When Ru on Cu's site in Cu2O (Pn-3m) is calculated with HSE06, the nearest-neighbour distance d$_{NN}$ of Ru (neighbour: O), charge +1 is 1.94 Å, the distance of the Ru atom from the lattice site, charge +1 is 0.00 Å, the nearest-neighbour distance d$_{NN}$ of Ru (neighbour: O), charge 0 is 1.97 Å, the distance of the Ru atom from the lattice site, charge 0 is 0.00 Å, the nearest-neighbour distance d$_{NN}$ of Ru (neighbour: O), charge -1 is 1.97 Å and the distance of the Ru atom from the lattice site, charge -1 is 0.02 Å.
We ran HSE06 on wz-GaN:Be,Hf with 12.5% Be and 12.5% Hf as percentages of all cation sites (fully relaxed, single Ga$_{36}$Be$_6$Hf$_6$N$_{48}$ SQS) (remark: the same calculation in r2SCAN+rVV10 missed its lab check) and found that its in-plane optical dielectric constant (perpendicular to c) is 5.32 and its optical dielectric constant along the c-axis is 5.50.
When Rh(C2H4)2Cp adsorbed on Si-terminated MnP-type RhSi(011) (axes b < a < c) is calculated with rev-vdW-DF2, the vibrational zero-point energy change accompanying adsorption is 0.04 eV, the net QTAIM charge on the adsorbate is 0.24 e, the adsorption-induced work function change at a coverage of one adsorbate per 1.58 nm² is -1.18 eV and the maximum harmonic vibrational wavenumber of the adsorbate is 3156 cm^-1.
We ran r²SCAN-D4/SMD//B3LYP-D4 with no outer waters on the aqueous conversion of [ZnCl(H2O)5]⁺ (octahedral, singlet) to [ZnCl(H2O)3]⁺ (tetrahedral, singlet) (any H2O consumed or released counted as liquid water) (remark: not checked against measurements) and found that its ΔG°(25 °C) is 11.5 kJ/mol.
When a tungsten interstitial defect ($\mathrm{W_{i}}$) in m-hafnia (charge -1, spin 1/2, about C1 symmetry, nucleus: W with 5 O at 2.11 to 2.28 Å and 2 Hf at 2.55 to 2.58 Å, part of the defect and with the most spin) is calculated with HSE06 (remark: transition-metal guests' couplings missed their lab check; much of the isotropic part may be the PAW potential's error; the PAW potential made test molecules' isotropic parts too large; the orbital term is left out, and may be large; the isotropic part lacks core polarization; in a test radical the isotropic part was over 25% off the all-electron value), the isotropic hyperfine parameter a for ¹⁸³W is -34.8 MHz.
When a Zn atom (bonded to 4 O at 1.89 to 2.00 Å) in amorphous InGaZnO_x (In/Ga/Zn molar ratio 1/1/2) (non-defective cell, melt-quench realization 3) is calculated with r²SCAN with semicore states (remark: such values missed their lab check; a learned potential made the glass; the sign means little, as η is near 1), the electric quadrupole interaction constant C_Q(⁶⁷Zn) is 15.6 MHz.
When [Pb(NO$_3$)(H$_2$O)$_4$]+ in water (roughly square pyramidal, singlet, ligand bound by 1 O; ligand, in any protonation state: nitrate) is calculated with ωB97M-V/SMD//B3LYP-D4 with no outer waters, the net atomic charge of lead from intrinsic atomic orbitals is 1.39 e, the intrinsic atomic orbital (IAO) charge of the NO$_3$ ligand is -0.78 e, the ⟨q$_{IAO}$⟩ of the H₂O ligands is 0.10 e and the IAO charge on the most positive H is 0.426 e.
We ran r²SCAN+rVV10 on the reaction AsH3(g) → AsH2* + H* (dissociative adsorption) at the two atoms of one dimer (bare Ge and bare Ge) on adsorbate-free Si$_{0.75}$Ge$_{0.25}$(001)-(2×1) with its in-plane lattice constrained to that of Si (−1.0%) (cell cross-section 2.36 nm² parallel to the surface) (remark: not checked against measurements; one random arrangement of the alloy) and found that its product energy referenced to the separated reactants is -1.80 eV.
When a Hf atom (bonded to 6 O at 2.01 to 2.44 Å and 1 N at 2.33 Å; 2.5 Å into the amorphous HfO2 from the electrode's outer plane) in a stack of TiN(001)/a-HfO$_2$/a-SiO$_2$/TiN(001) with 1.7 nm⁻² of excess O is calculated with r²SCAN ΔSCF (remark: atoms' shifts narrowly missed their lab check; one small model of the interface; a final state screened by an electron from the metal, up to 1 eV under the poorly screened one; the oxide's binding energies are probably too high), the Hf 4f binding energy relative to gas-phase HfF$_4$ (solid referenced to the Fermi level, gas to the vacuum level) is -8.21 eV.
We ran harmonic transition-state theory on rev-vdW-DF2 on the loss of SiI$_2$ from cyclo[CH(SiI$_2$)CHCHCHCH](a) to give Cp(a) + SiI$_2$(a) on tetragonal-phase MoSi$_2$ (Si-terminated (112) surface) (remark: this method missed its lab check on barriers; the surface itself rearranges) and found that its log₁₀ of the forward rate constant k$_f$ (s⁻¹) at 200 °C is 2.2, its log₁₀ of the forward rate constant k$_f$ (s⁻¹) at 300 °C is 4.3 and its log₁₀ of the forward rate constant k$_f$ (s⁻¹) at 400 °C is 5.8.
We ran r²SCAN on diplatinum silicide (Pt$_2$Si) (No. 139) (under [110] uniaxial tensile stress) and found that its elastic modulus E in the small-strain limit is 339 GPa.
When the gas-phase dissociation Ru(chd)(CO)2⁺ → Ru(CO)2⁺ + chd (chd: 1,3-cyclohexadiene) is calculated with ωB97M-V//ωB97X-D3(BJ) (remark: not checked against measurements), the reaction energy for dissociation at 0 K is 3.21 eV.
We ran r²SCAN+rVV10 on a single Cu adatom on Ni(1 ML, pseudomorphic)/Co(0001) (remark: not checked against measurements; the added element's arrangement is assumed) and found that its hopping barrier along the easiest diffusion direction is 0.061 eV.
When the gas-phase dissociative ionization e⁻ + GeF4(PMe3) → GeF3(PMe3) + F⁺ + 2 e⁻ is calculated with r²SCAN-D4//ωB97X-D3(BJ) (remark: not checked against measurements), the thermodynamic energy threshold E$_{thr}$ at 0 K is 22.65 eV.
When the aqueous reaction HCl + Ga(OH)2(AsH2)(H2O) → AsH3 + GaCl(OH)2(H2O) (undissociated molecules at 1 mol/L in pure water, no explicit solvent) is calculated with DLPNO-CCSD(T)/CBS//B3LYP-D4 plus ωB97M-V/SMD solvation (remark: checked against only a few measurements), the ΔG$_{rxn}$ at 25 °C is -65.4 kJ/mol.
We ran HSE06 on V_Si near the 4H-SiC/SiO$_2$ interface, SiO$_2$ on both polar faces (SiO$_2$ on Si-face 4H-SiC(0001), interface 1, 3.2 Å deep in the 4H-SiC, site with 4 C neighbours) (remark: one site in one model; the defect moves or rebonds away from this site; this method missed its lab check) and found that its Fermi level above the 4H-SiC VBM at which charge states +2 and +1 have equal formation energy is 1.16 eV, its depth of the +2/+1 charge transition level below the conduction band edge of 4H-SiC is 1.98 eV, its trap energy E$_T$ − E$_V$ for the +2/+1 transition, with respect to the a-SiO$_2$ valence band is 3.29 eV, its trap level (+2/+1) below E$_C$ of a-SiO$_2$ is 4.18 eV, its Fermi level above the 4H-SiC VBM at which charge states +1 and -1 have equal formation energy is 1.87 eV and its depth of the +1/-1 charge transition level below the conduction band edge of 4H-SiC is 1.26 eV.
We ran DD-PBE0 on HSE06 geometries on a vacancy of As next to a vacancy of Ga in zinc-blende GaAs (F-43m) (charge +1, spin 1/2, about Cs symmetry, nucleus: As with 3 Ga at 2.41 to 2.44 Å, 3.63 Å from the atom with the most spin, mean of 2 alike) (remark: sensitive to the k-mesh) and found that its C$_Q$(⁷⁵As) is -49.5 MHz and its atomic spin population (Voronoi partitioning) is 0.055 electrons.
We ran r²SCAN on Ga on Zn's site in InGaZnO4 (P2/m) (with its cations ordered, in its lowest form at each charge) (remark: not checked against measurements) and found that its Ω$_{rel}$ for q = +1 with E$_F$ at the valence-band maximum is 0.6 Å^3, its V$_{rel}$ (q = +1, E$_F$ = CBM) is 3.8 Å^3, its biaxial strain coefficient of the formation energy ((001) plane, tensile strain positive) in charge state +1, Fermi energy at the valence-band maximum is 84 meV/% and its first derivative of the defect formation energy with respect to tensile strain, [100] uniaxial stress, q = +1, Fermi level pinned at the top of the valence band is 23 meV/%.
When a surface Si atom (bonded to 3 Si, and to B of the adsorbate; 0.2 Å below the adsorbate-free surface's top heavy atom) beside reacted B2H6 (rearranged) on unpassivated silicon (100) in the p(2×2) tilted-dimer structure (θ = 0.85 nm⁻²) is calculated with r²SCAN on r²SCAN+rVV10 geometries (remark: other products may be lower), the ground-state Bader charge of Si is 0.69 e and the Bader charge of Si with the core hole (hole charge included) is -1.30 e.
When the etch step *In + *PH2 + HCl(g) → *In-Cl + PH3(g) (HCl turning PH2 into PH3; once the site has reacted with 2 HCl) on bare InP(110) (1.47 nm² cell) is calculated with rev-vdW-DF2//r²SCAN+rVV10 (remark: not checked against measurements; the reference surface relaxed to a lower form), the E$_{ads}$ before reaction (negative = bound) is -0.64 eV, the reaction energy ΔE = E(separated products) − E(separated reactants) is -0.22 eV, the most favorable ΔE$_r$ among the sites examined, with reactants and products both at infinite separation is -0.52 eV and the ΔE from separated reactants to adsorbed products, prior to desorption is -0.28 eV.
We ran r²SCAN+rVV10 on Pca2_1 HfO$_2$:Si with 6.25% Si on the cation sublattice and 1.56% uncompensated O vacancies on the O sublattice (stress-free, single Hf$_{30}$Si$_2$O$_{63}$ special quasirandom structure, collective polarization reversal through the Pbcm intermediate with oxygen crossing the cation planes) and found that its V/N$_{cation}$ at the transition state is 32.27 Å^3 and its theoretical energy gap (at the transition state) is 1.77 eV.
We ran RPBE ΔSCF on r²SCAN+rVV10 geometries on a surface Ti atom (bonded to 3 O, and to O of the adsorbate; 0.7 Å above the adsorbate-free surface's top heavy atom) beside reacted N2O (split into N2 (with no bond to the surface) and O (on Ti)) on TiN(111), with a full layer of O in the places of the next N, and H on one O in three (coverage 1.08 per nm²) (remark: its lab check passed, but had no case like this; an idealized termination; other products may be lower) and found that its titanium 2p3/2 core-electron binding energy shift (ΔCEBE) from the same level in the substrate is 0.68 eV.
When the gas-phase oxidative addition Rh(EtCp) + NH3 → RhH(EtCp)(NH2) is calculated with CCSD(T)//ωB97X-D3(BJ) (remark: the same calculation in ωB97M-V missed its lab check on activation energies; its basis overbinds saddles with such heavy atoms, so the barrier is probably too low), the singlet TS enthalpy relative to isolated reactants (T = 298 K) is -10.7 kJ/mol.
We ran DD-PBE0 on interstitial O in amorphous In-Ga-Zn oxide (In:Ga:Zn = 1:2:1) (at a site where it rests at charge 0 as a peroxide ion, with O bonded to Ga at 1.89 Å, Zn at 2.09 Å, and O bonded to Zn at 2.03 Å, In at 2.16 Å) (remark: a learned potential made the glass; not checked against measurements, and a related check on crystals missed; a single hole may be bound too weakly; one site in one model; a lower form of another sort isn't counted) and found that its E$_{CBM}$ - E(0/-) is 0.71 eV, its E$_{CBM}$ - E(-/2-) is 2.43 eV, its E(0/-) - E$_{VBM}$ is 3.24 eV and its E(-/2-) - E$_{VBM}$ is 1.52 eV.
When bis(ethylcyclopentadienyl)ruthenium adsorbed on a full inhibitor layer of methanesulfonic acid (bound by MeSO3H → CH3SO3* + ½ H2; 5.4 per nm²) on clean Cu(111) (cell footprint 1.48 nm²) is calculated with transition-state theory on optB88-vdW//r²SCAN+rVV10 (remark: not checked against measurements; the reference layer relaxed to a lower form; with estimated vibrations), the Arrhenius activation energy for molecular desorption (250 °C) is 0.73 eV, the log10 k$_{des}$ (k$_{des}$ in s⁻¹) for desorption of the intact molecule at 150 °C is 9.5, the log10 k$_{des}$ (k$_{des}$ in s⁻¹) for desorption of the intact molecule at 250 °C is 11.2 and the log10 k$_{des}$ (k$_{des}$ in s⁻¹) for desorption of the intact molecule at 350 °C is 12.3.
We ran PBEsol on amorphous-phase Cu$_{65}$Al$_{35}$ (melt-quench model) (remark: one sample is partly crystalline; a learned potential made the glass) and found that its shortest Al–Al distance is 2.54 Å, its smallest distance between aluminum and copper atoms is 2.28 Å and its shortest Cu–Cu distance is 2.31 Å.
We ran LAK on r²SCAN geometries on an In atom (neighbours O at 2.05, 2.10, 2.11, 2.19 and 2.21 Å; nearest metal Zn at 2.98 Å; 5.01 Å from the defect) at an O vacancy holding one H (charge 0; as H on metal; the missing O was bonded to 3 In and 1 Ga; nearest metals In at 2.0 Å, Ga at 2.1 Å, In at 2.2 Å, In at 2.3 Å and Zn at 3.2 Å) in amorphous InGaZnO_x (In/Ga/Zn molar ratio 3/1/2) (remark: a learned potential made the glass; it may ionize in a larger cell; this form is never the stable one in HSE06) and found that its N$_s$↑ − N$_s$↓ in the atom's PAW sphere is 0.002 electrons, its n$_p$↑ − n$_p$↓ within the atomic PAW sphere is 0.002 electrons and its net spin of d character in the atom's projector augmented-wave sphere is 0.000 electrons.
When dissociation of adsorbed AlFI$_3$ into adsorbed AlI$_3$ and an adsorbed F atom on Al-terminated γ-TiAl(110) is calculated with harmonic transition-state theory on r²SCAN+rVV10//rev-vdW-DF2 (remark: the same calculation in rev-vdW-DF2 missed its lab check on barriers; the path may rise further; only an estimate, as no saddle converged; the slab's lower magnetic state isn't used; a reactant or product has no intact minimum; further bonds break past the saddle), the log₁₀ of the forward rate constant k$_f$ (s⁻¹) at 200 °C is 2.5, the log₁₀ of the forward rate constant k$_f$ (s⁻¹) at 300 °C is 4.3 and the log₁₀ of the forward rate constant k$_f$ (s⁻¹) at 400 °C is 5.5.
We ran PBEsol on HSE06 geometries on carbon replacing nitrogen (CN) in sinoite (disilicon dinitride oxide) (charge 0, spin 1/2, about C1 symmetry, nucleus: Si with 1 O at 1.62 Å, 2 N at 1.72 to 1.73 Å and 1 C at 1.81 Å, 1.81 Å from the atom with the most spin) (remark: the isotropic part lacks core polarization) and found that its isotropic hyperfine constant a(²⁹Si) is 28.3 MHz and its ²⁹Si dipolar hyperfine coupling T (A∥ = a$_{iso}$ + 2T) is -1.10 MHz.
We ran r²SCAN on La-substituted wurtzite Al$_{0.75}$Sc$_{0.25}$N (8.33% cation-site substitution) ((0001) epitaxial film, +3% biaxial strain, alloy modeled by one Al$_{32}$Sc$_{12}$La$_4$N$_{48}$ SQS, polarization reversal of 48 formula units along the lowest path found without constraints) (remark: not checked against measurements) and found that its ferroelectric switching barrier is 46.2 meV per formula unit.
We ran ωB97M-V/SMD//B3LYP-D4 with 12 explicit outer waters plus a DLPNO-CCSD(T) correction found without them on the deprotonation of [Ta(C$_2$O$_4$)(OH)$_3$(H$_2$O)] to [Ta(C$_2$O$_4$)(OH)$_4$]⁻ and H⁺ in aqueous solution (ligand, in any protonation state: oxalate) (remark: the same calculation in ωB97M-V/SMD missed its lab check; the method's mean absolute error on like measurements is 1.9 log units) and found that its acidity constant pK_a at 25 °C is 1.0.
When Ru at an Mo site in a-Mo$_2$C (averaged over the different sites) is calculated with r²SCAN (remark: not checked against measurements; a learned potential made the glass; some hops differ from the host atom's; sites were chosen for an easy hop of the host's atom), the vacancy binding energy, E$_b$, with a neighbouring Mo vacancy (positive if attractive) is 0.15 eV and the vacancy-hop activation energy relative to Mo self-diffusion (migration barrier difference minus binding energy) is -0.15 eV.